Computed values

Compound, Theory, Remark, ΔE_ads from the free atom (negative = exothermic) [eV]
a single B adatom on bare ZrN(100), RPBE, not checked against measurements; the program warned about an electronic state, -4.878
isolated Pd adatom on a 1T-HfS2 monolayer, r²SCAN+rVV10, this method missed its lab check on metal adatoms, -3.675
isolated Ga adatom on an h-BN monolayer, rev-vdW-DF2, the same calculation in r2SCAN+rVV10 missed its lab check on metal adatoms, -0.312
isolated Ag adatom on Au(111) under 1.5% biaxial compressive strain, DFT-PBEsol, the same calculation in r2SCAN+rVV10 missed its lab check on metal adatoms, -2.353
isolated W adatom on 2 ML of pseudomorphic Ir on Ru(0001), DFT-PBEsol, the same calculation in r2SCAN+rVV10 missed its lab check on metal adatoms; the added element's arrangement is assumed, -7.819
single Au atom adsorbed on clean RuO2(110), rev-vdW-DF2, the same calculation in r2SCAN+rVV10 missed its lab check on metal adatoms, -1.845
lone Ir ad-atom on Ag(100), RPBE, the same calculation in r2SCAN+rVV10 missed its lab check on metal adatoms; functionals disagree on its spin, -3.267
lone Co ad-atom on Al(110), DFT-PBEsol, "the same calculation in r2SCAN+rVV10 missed its lab check on metal adatoms; the adatom is metastable, as it's lower once it enters or rearranges the surface", -5.821